ωB97X-D3(BJ) run on gaseous Zr(GeH3)(NMe2)3⁻, doublet, anion of: tris(dimethylamido)(germyl)zirconium finished: Hirshfeld charge on the Zr atom = 0.44 e, Hirshfeld charge on the germyl ligand = -0.48 e, least positive Hirshfeld charge on one dimethylamido ligand = -0.35 e, most positive Hirshfeld charge on one dimethylamido ligand = -0.29 e, Hirshfeld spin population on the Zr atom = 0.74, Hirshfeld spin population on the germyl ligand = 0.11